| compound | case | functional | remark | Hf 4f7/2 core-level shift with respect to the substrate line [eV] | Hf 4f7/2 initial-state shift vs. the substrate line [eV] | final-state contribution to the Hf 4f7/2 core-level shift relative to the substrate peak [eV] |
|---|---|---|---|---|---|---|
| fluorinated m-HfO2(001) with 7.6 bridging F/nm² | surface Hf atom (bonded to 4 O and 2 F, and to O of the adsorbate; 1.0 Å below the adsorbate-free surface's top heavy atom) beside intact adsorbed HCOOH, adsorption density 0.95 nm⁻² | r2SCAN ΔSCF on r2SCAN+rVV10 geometries | its lab check passed, but had no case like this; one of several forms of this termination; the surface is metastable, as it has a lower form; less sure for a transition metal in a compound | 0.34 | 0.04 | 0.30 |